Calculations on BaNd2FeO5 [I4/mcm, #140] with r2SCAN+U yield a ρ_calc of 6.93 g/cm³ and an E_compound − E_competing phases of 22 meV/atom.

Calculations on CoBeP [Pnma, #62] with PBE yield a ρ_calc of 5.12 g/cm³, an E_compound − E_competing phases of 42 meV/atom, a cohesive energy per atom of 4.47 eV per atom and a DOS at EF of 0.55 per eV per atom.

With r2SCAN+rVV10, we obtain for K3InBr4 [Fmm2, #42] a ρ_calc of 3.28 g/cm³ and a cohesive energy per atom of 3.07 eV per atom.

With r2SCAN+U, we obtain for NiWO4 [I4_1md, #109] a ρ_calc of 7.82 g/cm³.

Calculations on Tl2CoI4 [P2_1/m, #11] with r2SCAN+U+rVV10 yield a ρ_calc of 5.99 g/cm³ and an E_compound − E_competing phases of -1 meV/atom.

With r²SCAN, we obtain for YOI [P4/nmm, #129] a ρ_calc of 5.20 g/cm³, an E_compound − E_competing phases of -105 meV/atom and a cohesive energy per atom of 5.74 eV per atom.

With r2SCAN+rVV10, we obtain for Hg2O [C2/c, #15] a ρ_calc of 12.18 g/cm³, an E_compound − E_competing phases of 18 meV/atom and a cohesive energy per atom of 1.73 eV per atom.

Calculations on Sr3Tm2O6 [R-3c, #167] with HSE06 yield a ρ_calc of 6.78 g/cm³ and an E_compound − E_competing phases of 95 meV/atom.

With r²SCAN, we obtain for CrO(AsO4) [Cc] a ρ_calc of 3.45 g/cm³ and a cohesive energy per atom of 4.47 eV per atom.

Calculations on CoPd2F6 [P4_2/mnm, #136] with r2SCAN+U yield a ρ_calc of 5.37 g/cm³.

With PBE, we obtain for inverse perovskite Dy3InN a ρ_calc of 9.16 g/cm³, an E_compound − E_competing phases of -104 meV/atom and a DOS at EF of 0.38 per eV per atom.

Calculations on RbMnO2 [P-62c] with r²SCAN yield a ρ_calc of 3.31 g/cm³, a cohesive energy per atom of 4.24 eV per atom and a DOS at EF of 0.18 per eV per atom.